DFT results

Crystal & Symmetry & Case & Method & N(E) within ~0.2 eV of EF [states/eV per atom] & Average Fermi velocity [10⁵ m/s] & E(ε) − E(0) [meV per atom] & τ_shear [GPa] \\
\hline
PdAl2 & Fm-3m & +2.25% shear strain between [110] and [001] & rSCAN & 0.368 & 11.00 & 0.847 & 0.798 \\